{"formula": "Fe-Zr-Ga compound FeZr2Ga2", "sg": "P4/mbm", "xc": "MS-PBEl", "magnetic moment per atom [Bohr magnetons per atom]": 0.3}